First-principles data

amorphous Ga-Zn-O with Ga:Zn = 1:5, Zn atom (bonded to 4 O; 2.77 Å from the defect) at interstitial H (charge -1; as a hydroxyl; nearest metals Zn at 2.3 Å, Zn at 2.5 Å, Zn at 2.8 Å, Zn at 3.0 Å and Zn at 3.4 Å) by DFT-r2SCAN (remark: not checked against measurements; a learned potential made the glass; metals trap two of the electrons, and in HSE06 such forms are almost never as stable as charge +1; includes a lasting rearrangement of the glass; without the cell's charged background, about 0.2 eV higher per unit of positive charge; with the core hole its sign may differ) -> Zn 1s BE shift (initial state only) vs. mean Zn BE of the defect-free film 0.23 eV, initial-state Zn 1s core-level shift (CLS) from the same atom's binding energy in the pristine structure -0.02 eV
corundum (aluminum(III) oxide), (N_O–Si_Al) defect complex, defect charge of -2 by DFT-r2SCAN (remark: such values missed their lab check) -> average change in oxygen 1s binding energy from its perfect-crystal value for 2 atoms 2.0 Å from the defect center (initial-state approximation) 0.00 eV, oxygen 1s initial-state core-level shift (CLS) in binding energy with respect to the pristine crystal, for the one atom with the lower value among 2 inequivalent types 2.6 Å from the center of the defect -2.01 eV, initial-state ΔE_B(O 1s) w.r.t. perfect crystal (one atom at r = 2.6 Å from defect center, higher-valued of 2 site types at this r) -1.92 eV, initial-state ΔE_B(O 1s) w.r.t. perfect crystal (avg. of 2 atoms at r = 2.9 Å from defect center, lower-valued of 2 site types at this r) -1.12 eV, initial-state ΔE_B(O 1s) w.r.t. perfect crystal (one atom at r = 2.9 Å from defect center, higher-valued of 2 site types at this r) -0.92 eV, initial-state O 1s core-level binding energy shift relative to the pristine crystal for an atom 3.0 Å from the defect center -1.82 eV
tetragonal moly disilicide (MoSi₂) in I4/mmm, tetragonal, (001) cleavage with Ru replacing Mo atoms at the fracture plane, C11b structure, 2.44 Ru per nm² or 1 per 4 primitive cells of the plane, neutral cell, cut between atomic planes 1.33 Å apart, with Si outermost on both sides, with Ru in the crystal before cleaving by DFT-r2SCAN -> QTAIM atomic charge q(Ru) -0.78 e, minimum Ru-Si distance 2.61 angstrom, out-of-plane expansion at the sheet -0.03 angstrom
an O vacancy with added H near the interface of amorphous La2O3 on amorphous SiO2, 0.5 Å into the amorphous La2O3 from interface 1 by DFT-HSE06 (remark: one site in one model; not checked against measurements) -> ΔE_pass relative to H₂ molecules, E_F at mid-gap of a-La₂O₃ (negative = exothermic) -1.33 eV
perovskite-phase SrZrO₃ with 1 magnesium and 1 tungsten co-substituted for zirconium in every 8 formula units, minimum-energy configuration among those sampled, fully optimized, P-1 symmetry, a ≤ b ≤ c in pseudocubic notation by DFT (LDA) (remark: not checked against measurements) -> unit-cell edge length a 4.021 angstrom, b-axis lattice constant 4.026 angstrom, unit cell parameter c 4.029 angstrom, cell volume per formula unit 65.22 Å³, mean metal–anion–metal bridging angle between octahedra 156.1 deg, maximum lattice angle deviation from 90° 0.4 deg
additional molybdenum atom in the amorphous Ge₂As₃Se₅ matrix, charge state +3, E_F at midgap, averaged over the lowest-energy site of each cell by DD-PBE0 on r²SCAN geometries (remark: not checked against measurements; a learned potential made the glass; the guest binds to a flaw of the glass in some cells) -> solution energy relative to an isolated Mo atom -3.75 eV
a single Cr adatom at a B step (with a triangular microfacet) of Pd(111) by DFT-PBEsol (remark: the adatom is metastable, as it's lower once it enters or rearranges the surface) -> adsorption energy difference between the foot of the step and the terrace (step minus terrace, negative if the step is favored) -0.943 eV
tetragonal rutile tin(IV) oxide, point defect Be_Sn, charge state -2, off-center Be, free-carrier scattering neglected, defect concentration 1×10²⁰ cm⁻³ by r²SCAN + T-matrix and Boltzmann transport (remark: this method missed its lab check on dopants that give free carriers; the defect's scattering is probably a little low) -> mean phonon-defect scattering rate τ⁻¹ at a frequency of 1.5 THz 4.7 ns⁻¹, mean phonon-defect scattering rate τ⁻¹ at a frequency of 2 THz 17 ns⁻¹, mean phonon-defect scattering rate τ⁻¹ at a frequency of 3 THz 88 ns⁻¹, mean phonon-defect scattering rate τ⁻¹ at a frequency of 4 THz 96 ns⁻¹, mean phonon-defect scattering rate τ⁻¹ at a frequency of 6 THz 150 ns⁻¹, mean phonon-defect scattering rate τ⁻¹ at a frequency of 8 THz 120 ns⁻¹